Calculated properties

Within r²SCAN, Ta₅Re₃ (No. 123) is found to have a net spin moment of 0.0 Bohr magnetons per atom.
Within r²SCAN, Gd₃NSe₃ (No. 62) (remark: the magnetic order is undecided) is found to have a net spin moment of 1.0 Bohr magnetons per atom.
Within r²SCAN, InSiS₃ (No. 162) is found to have a net spin moment of 0.0 Bohr magnetons per atom.
Within r²SCAN, FeRh (No. 166) is found to have a net spin moment of 0.0 Bohr magnetons per atom. Measurements on FeRh (CsCl-type, Pm-3m) find a saturation moment per atom of 1.85 μB (polycrystal, 52.0 at.% Rh; high-temperature ferromagnetic phase, extrapolated to 0 K, magnetization).